compound & system & method & remark & result \\
\hline
hydroxylated α-Al$_{2}$O$_{3}$(0001) (15.3 bridging OH/nm²) & Al atom (in C2H5Al; bonded to C, and to 3 O of the surface) of the adsorbed product of the step O-H* + O-AlEt2* → (O)2AlEt* + C2H6 (earlier: AlEt3 monomer binds at O-H and loses Et as C2H6), at a coverage of 0.73/nm² & r2SCAN ΔSCF on r2SCAN+rVV10 geometries & its lab check passed, but had no case like this; the product may have lower forms & E$_{B}$(Al 2p3/2) − E$_{B}$(substrate Al 2p3/2) -0.22 eV; initial-state contribution to the Al 2p3/2 core-level shift relative to the substrate peak -0.49 eV; final-state component of the Al 2p3/2 CLS (referenced to the substrate line) 0.27 eV \\
clean AlN(10-10) surface & surface Al atom (bonded to 3 N, and to O of the adsorbate; 0.1 Å above the adsorbate-free surface's top heavy atom) beside reacted H2O (split into OH (on Al) and H (on N)), at a coverage of 1.08/nm² & PBEsol ΔSCF on r2SCAN+rVV10 geometries & its lab check passed, but had no case like this; other products may be lower & E$_{B}$(Al 2p3/2) − E$_{B}$(substrate Al 2p3/2) 0.28 eV \\